gaseous SiMe2F, name: fluorodimethylsilicon
functional: CCSD(T)//ωB97X-D3(BJ)
adiabatic electron affinity (EA_a): 1.18 eV

gaseous AsCl(NCO), name: chloro(isocyanato)arsenic
functional: ωB97M-V//ωB97X-D3(BJ)
remark: not checked against measurements
adiabatic electron affinity (EA_a): 1.83 eV

gaseous SeO2Cl2, name: dichlorodioxoselenium
functional: CCSD(T)//ωB97X-D3(BJ)
adiabatic electron affinity (EA_a): 3.46 eV

gaseous AlMe2(NHMe), name: dimethyl(methylamido)aluminium
functional: PBE0-D3(BJ)//ωB97X-D3(BJ)
remark: not checked against measurements; the ion is at best metastable
adiabatic electron affinity (EA_a): -0.20 eV
vertical electron detachment energy of the anion: 0.41 eV